- Ti3Au (space group P4/mmm): r2SCAN DOS within ~0.2 eV of E_F 0.969 states/eV per atom, ⟨v_F⟩ 2.107 10⁵ m/s
- Ta8In (space group I4/mmm): r²SCAN+SOC DOS within ~0.2 eV of E_F 0.951 states/eV per atom